First-principles data

Q: What does DFT (PBEsol) give for Pb2Hg3ZnS6 [P3m1]?
A: The density is 6.529 g/cm³, the mean distance to the nearest neighbour is 2.538 Å, the lattice constant a is 4.113 Å, the lattice constant c is 22.11 Å and the mean distance from the Pb site to its 4 nearest neighbours is 2.829 Å.